Calculated properties

harmonic transition-state theory on optB88-vdW//rev-vdW-DF2 gives acac* + NH3* → Hacac* + NH2* on Mo(110) (Hacac: acetylacetone (enol), acac: acetylacetonate) (remark: the same calculation in rev-vdW-DF2 missed its lab check on barriers; the barrier may be too low, as DFT didn't follow the whole path) a log10 k_fwd (s⁻¹ per site, unit coverages) at 200 °C of 0.8, a log10 k_fwd (s⁻¹ per site, unit coverages) at 300 °C of 2.7, a log10 k_fwd (s⁻¹ per site, unit coverages) at 400 °C of 4.0 and a log10 of the reverse rate coefficient in s⁻¹ per surface site at 300 °C, for unit coverages of the reacting species of 8.6.

harmonic transition-state theory on optB88-vdW//rev-vdW-DF2 gives the reaction Ru(Me-amd)2(CO)2* + O* → Ru(Me-amd)2(CO)* + CO2* on Ru(10-11) (Me-amd: N,N'-dimethylacetamidinate) (remark: the same calculation in rev-vdW-DF2 missed its lab check on barriers; only an estimate, as no saddle converged) a log10 k_fwd (s⁻¹ per site, unit coverages) at 200 °C of -4.4, a log10 k_fwd (s⁻¹ per site, unit coverages) at 300 °C of -1.4, a log10 k_fwd (s⁻¹ per site, unit coverages) at 400 °C of 0.8 and a log10 of the reverse rate coefficient in s⁻¹ per surface site at 300 °C, for unit coverages of the reacting species of 3.1.

harmonic transition-state theory on r2SCAN+rVV10//rev-vdW-DF2 predicts that the reaction of Rh(CH2CHCH2)* with O* forming Rh* and CH2CH(CH2)O* on Rh(211) (remark: the same calculation in rev-vdW-DF2 missed its lab check on barriers; the slab's lower magnetic state isn't used) has a log10 k_fwd (s⁻¹ per site, unit coverages) at 200 °C of -9.4, a log10 k_fwd (s⁻¹ per site, unit coverages) at 300 °C of -5.6, a log10 k_fwd (s⁻¹ per site, unit coverages) at 400 °C of -3.0 and a log10 of the reverse rate coefficient in s⁻¹ per surface site at 300 °C, for unit coverages of the reacting species of 7.4.